[r2SCAN+rVV10 with HSE06 band edges] MoSeS on ZrSe2: ΔEc (top layer relative to the bottom layer) = 0.544 eV
[r2SCAN+rVV10 with HSE06 band edges] HfSe3 on SnS2: ΔEc (top layer relative to the bottom layer) = 0.239 eV
[r2SCAN+rVV10 with HSE06 band edges] Mo0.75W0.25S2 on WSSe: ΔEc (top layer relative to the bottom layer) = -0.725 eV
[r2SCAN+rVV10 with HSE06 band edges] 1L-HfS₂/1L-SnSe (remark: unreliable, as it has next to no gap): ΔEc (top layer relative to the bottom layer) = -1.166 eV
[r2SCAN+rVV10 with HSE06 band edges] MoSi2N4 on MoTe2: ΔEc (top layer relative to the bottom layer) = 0.075 eV
[r2SCAN+rVV10 with HSE06 band edges] 1L-PtSeS/1L-ZrNI: ΔEc (top layer relative to the bottom layer) = -0.318 eV
[r2SCAN+rVV10 with HSE06 band edges] 1L-SnS₂/1L-SbI₃: ΔEc (top layer relative to the bottom layer) = -0.878 eV
[r2SCAN+rVV10 with HSE06 band edges] 1L-Mo₀.₅W₀.₅Te₂/1L-WSe₂: ΔEc (top layer relative to the bottom layer) = -0.151 eV